Calculated properties

Q: What does MS0 give for tetragonal AgAsCu2Te4 [I-42m] (under biaxial strain of -1.6% in the (001) plane)?
A: The density of states within about 0.2 eV of the Fermi energy is 0.239 states/eV per atom.

Task: estimate the WC result for hexagonal AuNd2Si2Zn [P-6m2] (external pressure of 2 GPa).
Answer: density of states within about 0.2 eV of the Fermi energy 1.561 states/eV per atom, spin polarization near the Fermi level 86.50 % and highest spin moment of any atom 3.598 μ_B

Task: estimate the PBEsol result for V2In [I4/mmm] (-1.5% uniaxial strain along [001]).
Answer: density of states within about 0.2 eV of the Fermi energy 0.720 states/eV per atom, mean magnitude of the group velocity on the Fermi surface 3.379 10⁵ m/s, direction-averaged Drude plasma frequency 4.054 eV, free-carrier plasma energy in the ab plane 4.737 eV, c-axis Drude plasma frequency 2.106 eV and ρ0λ averaged over transport directions 11.94 10⁻¹⁶ Ω m²

Q: What does HISS give for Ca2HfZrP4 [P2/m]?
A: The density of states within about 0.2 eV of the Fermi energy is 0.040 states/eV per atom.

Q: What does HISS give for tetragonal LaS2Sc [P4/mmm]?
A: The density of states within about 0.2 eV of the Fermi energy is 0.511 states/eV per atom, the mean magnitude of the group velocity on the Fermi surface is 7.097 10⁵ m/s, the Voigt–Reuss–Hill shear modulus is 40.99 GPa, the polycrystalline Young's modulus (Hill) is 107.4 GPa, the C11 is 146.8 GPa and the C12 is 104.5 GPa.

Q: What does HSEsol give for tetragonal CuScY [I4mm]?
A: The density of states within about 0.2 eV of the Fermi energy is 0.631 states/eV per atom, the mean magnitude of the group velocity on the Fermi surface is 3.253 10⁵ m/s, the Voigt–Reuss–Hill shear modulus is 37.06 GPa, the polycrystalline Young's modulus (Hill) is 93.70 GPa, the C11 is 116.1 GPa and the C12 is 36.84 GPa.

Q: What does r²SCAN give for tetragonal AsIn2N [P-4m2] (-2.4% biaxial strain in (001), no Poisson relaxation)?
A: The density of states within about 0.2 eV of the Fermi energy is 0.171 states/eV per atom, the mean magnitude of the group velocity on the Fermi surface is 2.999 10⁵ m/s, the strain energy is 15.59 meV atom⁻¹ and the average in-plane stress (σxx + σyy)/2 (tensile > 0) is -5.106 GPa.

Task: estimate the SCAN+rVV10 result for hexagonal CrNiP [P-62m].
Answer: density of states within about 0.2 eV of the Fermi energy 0.355 states/eV per atom, spin polarization near the Fermi level 36.02 % and highest spin moment of any atom 3.110 μ_B

Task: estimate the PBEsol+SOC result for Cu2Ag [P4/nmm] (on the lattice of Cu2Sn).
Answer: density of states within about 0.2 eV of the Fermi energy 0.291 states/eV per atom

Q: What does r²SCAN+rVV10 give for V3Ni2 [I4/mmm]?
A: The density of states within about 0.2 eV of the Fermi energy is 0.861 states/eV per atom.

Q: What does r²SCAN-L give for TaVGa [Imma]?
A: The density of states within about 0.2 eV of the Fermi energy is 0.719 states/eV per atom.

Q: What does LDA give for hexagonal GeOSc2 [P63/mmc]?
A: The density of states within about 0.2 eV of the Fermi energy is 0.458 states/eV per atom.